[r2SCAN on r2SCAN+rVV10 geometries] gaseous 1,4-di-tert-butyl-1,4-diazabutadiene (tBu-dad), N atom (bonded to 2 C; one of 2 alike), isolated molecule: ground-state q_Bader(N) = -1.21 e, Bader atomic charge q(N) in the core-hole final state, hole charge counted = -1.13 e
[r2SCAN on r2SCAN+rVV10 geometries] H-covered Ru(0001) (θ = 1 ML, fcc sites), O atom (in C3H2CoNO4; bonded to C; one of 3 alike) of reacted Co(CO)3(NO) (turned into C3HCoNO4 (with H from the slab, on H and Ru)), coverage 0.99 per nm² (remark: other products may be lower): ground-state q_Bader(O) = -1.14 e, range (max − min) of O 1s shifts over like atoms in the initial-state approximation = 0.23 eV
[RPBE on r2SCAN geometries] orthorhombic NiSi (Pnma), palladium diffusion via vacancies, on Si's site, paired with a vacancy of Si, axes b < a < c (remark: the same calculation in r2SCAN missed its lab check; may not be converged with the cell's size; an upper bound): diffusion activation energy at constant vacancy concentration = 1.23 eV
[HSE06 hybrid DFT] interstitial H near the interface of Si4O5N2 on Si(001), 0.9 Å into the Si from interface 2, bonded to 1 N at charge +1, bonded to 1 Si at charge -1 (remark: one site in one model; a metastable level; its depth differs with its charge; this method missed its lab check): E(0/-1) − EV, with EV of Si = 0.67 eV, distance of the (0/-1) trap level below EC of Si = 0.46 eV, (0/-1) charge transition level above the VBM of amorphous Si4O5N2 = 2.88 eV, (0/-1) charge transition level below the CBM of amorphous Si4O5N2 = 3.13 eV
[a mean-field microkinetic model on optB88-vdW//rev-vdW-DF2 (worse than guessing on published processes)] thermal ALD of CoAl on Al/Co-terminated CoAl(110) from CoCp(CO)2, then AlH3(N(CH3)3), doses: 10 Pa for 2 s then 100 Pa for 10 s, with 5 s purges (remark: this model missed its lab check; the model has no sink for the precursor's carbon, so any that stays limits growth; the cycles deposit an excess of the co-reactant's metal, off the film's composition, with solid C favoured; the co-reactant alone keeps depositing its own metal; the cycles swing, perhaps falsely, and their mean is taken): net Al deposition per ALD cycle at 400 °C = 1.1e+07 atoms/nm², net Co deposition per ALD cycle at 400 °C = 1.0 atoms/nm²
[transition-state theory on r2SCAN-D4//PBE0-D3(BJ)] gas-phase reaction Mo(OtBu)6 → Mo(OH)(OtBu)5 + Me2C=CH2 (remark: not checked against measurements): log10 of the high-pressure-limit rate constant in s⁻¹ at 200 °C = -6.1, log10 of the high-pressure-limit rate constant in s⁻¹ at 300 °C = -2.7, log10 of the high-pressure-limit rate constant in s⁻¹ at 400 °C = -0.3
[r2SCAN+rVV10] Ni(EtCp)2 adsorbed on bare Cu(111), coverage 0.67 per nm², intact (remark: at best metastable, as a reacted form is lower in r2SCAN+rVV10): d_min(C_ads-Cu_surf) = 2.42 Å, largest Ni-C bond length change, adsorbed minus free molecule = -0.028 Å, largest adsorption-induced change in C-C bond length = 0.015 Å
[ωB97X-D3(BJ)] gaseous Si(CH2Ph)F3⁺, doublet, cation of: (benzyl)trifluorosilane: zero-point vibrational energy = 3.500 eV